Calculated properties

cubic ZnSe, substitutional germanium on the zinc site (GeZn), net charge 0 e by r²SCAN => ⟨q$_{Bader}$⟩ over 4 Se atoms at 2.7 Å from the defect centre -0.80 e, ⟨q$_{Bader}$⟩ over 11 Zn atoms at 4.1 Å from the defect centre 0.81 e, ⟨q$_{Bader}$⟩ over 4 Se atoms at 4.7 Å from the defect centre -0.81 e